With HSE06 on r2SCAN+rVV10 geometries, we obtain for Mg/Si co-substituted wurtzite AlN with cation-site fractions of 16.7% Mg and 16.7% Si ((0001) film, -2% biaxial strain, Al32Mg8Si8N48 SQS cell, homogeneous polarization switching via the h-BN-like structure) a calculated electronic band gap (at the transition state) of 4.31 eV.
Calculations on the SrO-terminated, hydroxylated and reconstructed tetragonal SrTiO3(001) surface with two-Sr-bridging OH and lattice OH, after uptake of 5.0 HF per nm² (1.21 nm² supercell) with r2SCAN+rVV10 (remark: a rebuilt layer, which a real surface needn't reach; from a provisional projection) yield an initial mean ICOHP of intact Sr–O backbonds, surface Sr later bonded to 1 added F of -0.78 eV and a final-state average ICOHP of the unbroken back bonds to O of surface Sr atoms having 1 added F neighbors of -0.70 eV.
Calculations on WCl5 adsorbate on Si(110) with a complete Si–H termination layer (molecular adsorbate, areal density 0.80 nm⁻²) with HSE06-D3//r2SCAN+rVV10 (remark: not checked against measurements) yield an adsorption energy (negative if bound) of -0.67 eV.
With PBEsol ΔSCF on r2SCAN+rVV10 geometries, we obtain for an O atom (bonded to Mo) of intact adsorbed MoO2Cl2 on (0001) face of hexagonal-phase La2O3 after hydroxylation, with OH at an areal density of 10.0 nm⁻² (0.83 nm⁻² coverage) (remark: its lab check passed, but had no case like this; one of several forms of this termination; the surface is metastable, as it has a lower form; partly dissociated, with a bond stretched by over 18%; a bond of the surface opens; a little less sure, as it converged slowly) an O 1s core-level binding energy (CLBE, from the surface's pre-adsorption vacuum level, aligned to one measured peak) of 534.35 eV.
With PBEsol ΔSCF on r2SCAN+rVV10 geometries, we obtain for a C atom (in CH3; bonded to 3 H, and to 3 Cu of the surface) of the adsorbed product of the step NMe2* → NMe* + CH3* (earlier: NMe2 is adsorbed alone) on bare (111)-oriented copper surface (1.14 nm⁻² coverage) (remark: its lab check passed, but had no case like this; the product may have lower forms) a C 1s BE (vs. EF, one-point calibration to experiment) of 283.83 eV.
Calculations on a C atom (in C4H10AlO; bonded to 3 H and C; one of 2 alike) of the adsorbed product of the step O-H* + AlMe2(OiPr) → O-AlMe(OiPr)* + CH4 on (010) β-Ga2O3 hydroxylated to 5.8 bridging and 5.8 terminal OH/nm² (0.73 nm⁻² coverage) with PBEsol ΔSCF on r2SCAN+rVV10 geometries (remark: not checked against measurements; the product may have lower forms) yield a C 1s binding energy minus that of C bonded to 3 H and one C in gaseous AlMe2(OiPr) of -0.65 eV.
Calculations on a surface O atom (bonded to 2 H and Ta; donating an H bond to Cl; 2.0 Å below the adsorbate-free surface's top heavy atom) beside the adsorbed product of the step O-H* + TaCl5 → O-TaCl4* + HCl on amorphous Ta2O5 with 4.7 OH groups/nm² (0.79 nm⁻² coverage) with r2SCAN ΔSCF on r2SCAN+rVV10 geometries (remark: its lab check passed, but had no case like this; one small patch, and a learned potential made the glass; the surface is metastable, as it has a lower form; the product may have lower forms) yield an O 1s core-level binding energy (CLBE, from the surface's pre-adsorption vacuum level, aligned to one measured peak) of 538.57 eV, an oxygen 1s core-electron binding energy shift (ΔCEBE) from the same level in the substrate of 3.34 eV, an initial-state O 1s chemical shift referenced to the substrate signal of 1.36 eV and a final-state term of ΔEB(O 1s) relative to the substrate peak of 1.98 eV.
With ωB97M-V//ωB97X-D3(BJ) (ωB97X-V for some structures), we obtain for the exchange reaction ReCl5(g) + BH3(g) → ReHCl4(g) + BH2Cl(g) an Eckart tunnelling correction κ for the highest-energy TS at 100 °C of 1, an Eckart tunnelling correction κ for the highest-energy TS at 200 °C of 1, an Eckart tunnelling correction κ for the highest-energy TS at 300 °C of 1 and an Eckart tunnelling correction κ for the highest-energy TS at 400 °C of 1.
Calculations on aqueous-phase rupture of the Sn–O linkage by HBr in a tin-oxo photoresist modeled as the cluster Sn(CH3)(OH)2-OSn(OH)2CH3 (via initial addition of the incoming ligand to the metal, 1 M etchant as a preformed complex, 3 added explicit waters) with LC-ωPBE-D3(BJ)/SMD//B3LYP-D4 (remark: this method missed its lab check; the metal has fewer neighbors than in many solids, so may react far more easily than its film; the metal may hold too few waters; ωB97M-V's barriers on metals are below measured ones; forms with a further bridge, which can be much lower, were left out) yield a largest free energy barrier at 25 °C measured from the reactants or any preceding minimum of 22.2 kJ mol⁻¹ and a base-10 logarithm of the per-bond Eyring rate in s⁻¹ at 25 °C and a pre-associated etchant concentration of 1 mol L⁻¹ of 8.9.
With r²SCAN, we obtain for the 12 O atoms (those within 4 Å of the defect) at an O vacancy (charge 0; the missing O was bonded to 2 In and 1 Zn; nearest metals In at 2.0 Å, In at 2.1 Å, Zn at 2.6 Å, Zn at 2.8 Å and Zn at 3.4 Å) in non-crystalline In-Zn oxide of metal composition In:Zn = 1:3 (remark: not checked against measurements; a learned potential made the glass; it may ionize in a larger cell) a mean initial-state chemical shift in O 1s binding energy with respect to the same sites in the defect-free host of 0.01 eV.
Calculations on Bi on the Hf site in baddeleyite-type hafnium oxide (charge 0, spin 1/2, about C1 symmetry, nucleus: O with 2 Hf at 2.03 to 2.11 Å and 1 Bi at 2.13 Å, 2.13 Å from the atom with the most spin) with r2SCAN on HSE06 geometries (remark: this charge is never the stable one) yield a ¹⁷O quadrupolar coupling constant CQ of -3.79 MHz and a spin-up minus spin-down electron count in the atom's Voronoi cell of 0.104 electrons.
With HSE, we obtain for Co on Si's site in Si2N2O in Cmc21 (charge -1, spin 2, about C1 symmetry, nucleus: N with 2 Si at 1.68 Å and 1 Co at 1.88 Å, 1.88 Å from the atom with the most spin, mean of 2 alike) an isotropic hyperfine parameter A_iso of ¹⁴N of 8.19 MHz, a ¹⁴N anisotropic hyperfine constant b (A∥ = a + 2b) of -1.23 MHz, a ¹⁴N NQCC of -1.33 MHz, a η_EFG of 0.42, a spin-up minus spin-down electron count in the atom's Voronoi cell of 0.183 electrons and a Ns↑ − Ns↓ in the atom's PAW sphere of 0.013 electrons.
Calculations on the mean spectrum of 8 random O atoms in amorphous In-Zn oxide (In:Zn = 1:5) (defect-free, quenched sample 6, 1 eV broadening, energy scale calibrated to ZnO's measured peak) with r2SCAN with half a core hole (remark: such values missed their lab check; a learned potential made the glass) yield a leading-edge position of the O K-edge XAS at σ_abs = 0.25 Mb of 531.32 eV, an O K-edge XAS centroid (528–548 eV) of 538.72 eV, a position of the 1st of 2 absorption peaks at the O K edge of 534.6 eV and an absorption peak position E_peak at the O K edge (peak 2 of 2) of 537.8 eV.
With HISS, we obtain for F on O's site in amorphous In-Ga-Zn oxide (In:Ga:Zn = 3:2:1) (at an O site originally bonded to Ga at 1.88 Å, Zn at 2.15 Å, In at 2.17 Å, Ga at 2.25 Å) (remark: a learned potential made the glass; not checked against measurements; one site in one model) a Fermi level, counted upwards from the conduction band minimum, at which the ion takes two electrons and parts into a neutral O vacancy and a distant ion (charge +1) of 0.03 eV.
With HSE06 on r2SCAN geometries, we obtain for an O atom (bonded to 1 In and 2 Ga; 2.57 Å from the defect) at an O vacancy holding one H (charge -1; as H on metal; the missing O was bonded to 3 Ga; nearest metals Ga at 1.9 Å, Ga at 2.2 Å, Ga at 2.5 Å, Ga at 2.5 Å and Ga at 2.9 Å) in amorphous In-Ga oxide (In:Ga = 1:2) (remark: such values missed their lab check; a learned potential made the glass; metals trap two of the electrons, and in HSE06 such forms are almost never as stable as charge +1; includes a lasting rearrangement of the glass) a ¹⁷O quadrupole coupling constant (C_Q) of 4.53 MHz.
Calculations on Tc on the Zr site in monoclinic zirconia (total spin moment of 2 μB in the -3 charge state and 1 μB in the -4 charge state, with a metastable structure in the -4 charge state) with r²SCAN (remark: one charge is never the lowest (negative U); the spin is unsure; one charge would lose its carrier to a band; such values missed their lab check) yield a lattice relaxation energy in charge state -3, starting from the relaxed structure of charge state -4 of 1.26 eV, a Huang–Rhys factor on the q = -3 potential energy surface, starting from the q = -4 structure of 42, an accepting-mode phonon energy ħΩ for charge state -3, along the -3/-4 configuration coordinate of 25 meV and an accepting-mode phonon energy ħΩ for charge state -4, along the -3/-4 configuration coordinate of 25 meV.